According to DD-r2SCANH+SOC, rhombohedral K3Ag3Bi2 in R-3m has a calculated bandgap of 1.46 eV.
According to DD-PBE0, monoclinic K5AuBr4 in C2/m has a calculated bandgap of 5.33 eV.
According to r²SCAN, Sn2Si3Ge3 in Pm (+2% uniaxial strain along [001]) has a calculated bandgap of 0.00 eV.
According to r2SCAN+SOC, tetragonal Ta3W2 in I4/mmm has a calculated bandgap of 0.00 eV.
At the HISS level, cubic RbTaF6 (rubidium hexafluorotantalate) in Fm-3m (under uniaxial strain of +1% in the [001] direction) shows a calculated bandgap of 9.88 eV.
At the HSE06 level, tetragonal Pt4Ag6LiAu in I4/mmm shows a calculated bandgap of 0.00 eV.
According to HSE06, Sn3SeTe2 in P-3m1 (on the lattice of Pb3SeTe2) has a calculated bandgap of 0.30 eV.
According to HSE06, ScPt2Sn in P63/mmc has a calculated bandgap of 0.00 eV.
According to LC-ωPBE, rhombohedral Lu2YAlO6 in R-3 has a calculated bandgap of 11.15 eV.
At the DD-RSH-CAM+SOC level, monoclinic CsAuTe3 in C2/c shows a calculated bandgap of 1.39 eV.
According to HSE06, tetragonal TiPd4 in I4/m (at the lattice parameters of CrPd4) has a calculated bandgap of 0.00 eV.
According to HSE06, tetragonal BaTaRuAs2 in I-4m2 has a calculated bandgap of 0.00 eV.